{"compound": "methylated amorphous SiO2 with 2.8 Si-CH3/nm² and 1.4 OH/nm² (model of SiOCH)", "system": "reaction benzotriazole → C6H4N3* + H* (by N-H scission, opening one of the surface's Si-O bonds), in-plane cell area 1.45 nm²", "method": "optB88-vdW//r2SCAN+rVV10", "remark": "not checked against measurements; one patch of a glass that a learned potential made; the slab may have a lower form", "adsorbed-product state energy with respect to the isolated reactants [eV]": 0.61}
{"compound": "(2×1) Si(100) with H on every dimer atom, one each", "system": "etch step (*Ge)2(*SiH)SiH + F2(g) → (*Ge)(*SiH)SiHF + *GeF (F2 breaking the Si-Ge back bond; Ge in place of two of the site's Si neighbours), 1.18 nm² slab cell", "method": "RPBE//r2SCAN+rVV10", "remark": "not checked against measurements", "reaction energy with the separated reactants as the zero of energy [eV]": -5.43}
{"compound": "decomposition of CH3OH* into CH3* + OH* on the Si-terminated (021) facet of TiSi2 in the C49 structure (cell axes a < c < b)", "method": "r2SCAN+rVV10//rev-vdW-DF2", "remark": "not checked against measurements", "ΔrE for separately adsorbed species [eV]": -2.52}
{"compound": "the reaction AlHCl* → AlCl* + H* on Cu(111)", "method": "rev-vdW-DF2", "remark": "this method puts whole depositions too far uphill", "ΔrE for separately adsorbed species [eV]": -0.25}
{"compound": "reaction Rh(acac)* → Rh(CH3C(O)CC(CH3)O)* + H* on Al/Rh-terminated RhAl(110)", "system": "acac: acetylacetonate", "method": "r2SCAN+rVV10//rev-vdW-DF2", "remark": "this method puts whole depositions too far uphill", "ΔrE for separately adsorbed species [eV]": 0.05}
{"compound": "otherwise clean Si(001)-2×1 in which one C atom sits in the nearest like top site that has no bond to the site", "system": "reaction Cl* + H* → HCl(g) (recombinative desorption) at the two atoms of one dimer (Si-Cl and Si-H), in-plane supercell area 2.36 nm²", "method": "r2SCAN+rVV10", "remark": "not checked against measurements", "E_rxn to fully separated products [eV]": 2.94}
{"compound": "OSG network (SiCOH) of composition Si22C22O33H66 with as many CH3 groups as silicon atoms", "system": "reaction Si-O + H2 → Si-H + H-O of one molecule with one Si-O bond, a single 1.63 Å bond, picked for its low TS energy, between the attacked Si (bound to 3 O, 1 C) and the leaving O (bound to 2 Si, bond angle 132°)", "method": "r2SCAN on r2SCAN+rVV10 geometries", "remark": "the same calculation in r2SCAN+rVV10 missed its lab check on reaction energies; the glass is a bond-switching model", "ΔEr with respect to the isolated gas molecule and the empty glass host (exothermic if < 0) [eV]": 1.36}
{"compound": "reaction MoO2Cl2* + H* → MoO2Cl* + HCl* on the Mo(321) surface", "method": "r2SCAN+rVV10//rev-vdW-DF2", "remark": "this method puts whole depositions too far uphill", "ΔrE for separately adsorbed species [eV]": 2.34}
{"compound": "amorphous Al2O3 with 7.2 OH per 100 Å² of surface", "system": "reaction [C8H17S]* + Mo(CO)6 → [C8H17S]Mo(CO)5* + CO at a full inhibitor layer of 1-octanethiol (bound by OctSH + OH* → C8H17S* + H2O; 4.5 per nm²), in-plane cell area 1.11 nm²", "method": "optB88-vdW//r2SCAN+rVV10", "remark": "not checked against measurements; one patch of a glass that a learned potential made; the slab has a lower form", "adsorbed-product state energy with respect to the isolated reactants [eV]": 2.06}
{"compound": "amorphous InGaZnO4 with 6.9 OH per 100 Å² of surface", "system": "reaction O-H* + Ru(EtCp)2 → O-Ru(EtCp)* + EtCpH (Ru(EtCp)2 = bis(ethylcyclopentadienyl)ruthenium), in-plane cell area 1.16 nm²", "method": "HSE06-D3(BJ)//r2SCAN+rVV10", "remark": "not checked against measurements; one patch of a glass that a learned potential made; the slab has a lower form", "adsorbed-product state energy with respect to the isolated reactants [eV]": 0.10, "E(separated products) − E(separated reactants) [eV]": 1.74, "reaction energy from the separated reactants to the separated products, with the surface annealed [eV]": 1.52, "energy of desorption of the volatile product [eV]": 1.64}
{"compound": "scission of surface-bound CCHCHCCCH2CH2CO into surface-bound CH2CH2CCCHCHC and CO on Ir(211)", "method": "r2SCAN+rVV10//rev-vdW-DF2", "remark": "not checked against measurements", "ΔrE for separately adsorbed species [eV]": -0.87}
{"compound": "CH3CCCCH2* dissociation to CH2CCCCH2* + H* on the CoSi2(110) surface exposing both Co and Si", "method": "r2SCAN+rVV10//rev-vdW-DF2", "remark": "not checked against measurements", "ΔrE for separately adsorbed species [eV]": 0.30}
{"compound": "amorphous HfO2 with 6.7 OH per 100 Å² of surface", "system": "reaction O-H* + Hf(NMe2)4 → O-Hf(NMe2)3* + HNMe2 (Hf(NMe2)4 = tetrakis(dimethylamido)hafnium) at a full inhibitor layer of hexanethiol (bound by HexSH + OH* → C6H13S* + H2O; 4.2 per nm²), less one molecule per cell,, in-plane cell area 1.19 nm²", "method": "rev-vdW-DF2//r2SCAN+rVV10", "remark": "not checked against measurements; one patch of a glass that a learned potential made; the separated products may be too high", "E(separated products) − E(separated reactants) [eV]": 0.22}
{"compound": "bare TiN(100) slab", "system": "reaction [C2H6N]* + Mo(PhEt)2 → [C2H6N]Mo(PhEt)* + PhEt (Mo(PhEt)2 = bis(ethylbenzene)molybdenum) at a full inhibitor layer of bis(dimethylamino)dimethylsilane (bound by SiMe2(NMe2)2 → SiC4H12N* + C2H6N*; 1.1 per nm²), less one molecule per cell,, in-plane cell area 1.78 nm²", "method": "r2SCAN+rVV10", "remark": "not checked against measurements; a structure isn't fully relaxed; the separated products may be too high", "E(separated products) − E(separated reactants) [eV]": -0.63}
{"compound": "reaction Al(acac)(CH3)2* → Al(acac)(CH3)* + CH3* on Co(0001)", "system": "acac: acetylacetonate", "method": "r2SCAN+rVV10//rev-vdW-DF2", "remark": "this method puts whole depositions too far uphill", "ΔrE for separately adsorbed species [eV]": -0.50}
{"compound": "reaction (Cp)* → CHCHCHCHCH* on Al-terminated θ-CuAl2(001)", "method": "rev-vdW-DF2", "remark": "not checked against measurements", "ΔrE for separately adsorbed species [eV]": 0.06}
{"compound": "OH-covered m-ZrO2(001) with 7.5 nm⁻² bridge-bonded OH", "system": "etch step *Zr + *OH + HF(g) → *Zr-F + H2O(g) (HF turning OH into H2O), 1.07 nm² slab cell", "method": "ωB97M-V//r2SCAN+rVV10", "remark": "not checked against measurements; other bonds change too", "ΔE (separated reactants → separated products, best site) [eV]": -0.46}
{"compound": "O atom transfer from adsorbed WOF2 to the Si-terminated (112) surface of tetragonal WSi2, leaving WF2*", "method": "optB88-vdW//rev-vdW-DF2", "remark": "this method puts whole depositions too far uphill; the surface itself rearranges", "ΔrE for separately adsorbed species [eV]": -0.22}
{"compound": "reaction Mo((CH3)3CN)(NH3)* → Mo((CH3)3CN)* + NH3* on Mo/N-terminated β-Mo2N(001)", "method": "rev-vdW-DF2", "remark": "this method puts whole depositions too far uphill; the program warned about an electronic state", "ΔrE for separately adsorbed species [eV]": -0.07}
{"compound": "chlorine loss from adsorbed SiBr2Cl2 (SiBr2Cl2* → SiBr2Cl* + Cl*) on the Mo/Si-terminated (110) slab of tetragonal MoSi2", "method": "rev-vdW-DF2", "remark": "not checked against measurements", "ΔrE for separately adsorbed species [eV]": -0.57}
{"compound": "the reaction O2* → 2 O* on Rh(111) precovered with 1.9 (EtCp) per nm²", "system": "1.57 nm² cell", "method": "optB88-vdW//rev-vdW-DF2", "remark": "not checked against measurements", "ΔrE for separately adsorbed species [eV]": -2.34}
{"compound": "Ta(NH2)F2* → Ta(NH2)F* + F* on the N-terminated ε-TaN(10-11) surface", "method": "r2SCAN+rVV10//rev-vdW-DF2", "remark": "this method puts whole depositions too far uphill", "ΔrE for separately adsorbed species [eV]": -0.27}
{"compound": "reaction Al(EtCp)Cl* → Al(EtCp)* + Cl* on Al/Co-terminated CoAl(110)", "method": "rev-vdW-DF2", "remark": "this method puts whole depositions too far uphill", "ΔrE for separately adsorbed species [eV]": 0.24}
{"compound": "*Ru(OH)F4 → *RuOF4 + *H over Ru(0001)", "method": "r2SCAN+rVV10//rev-vdW-DF2", "remark": "this method puts whole depositions too far uphill", "ΔrE for separately adsorbed species [eV]": -0.13}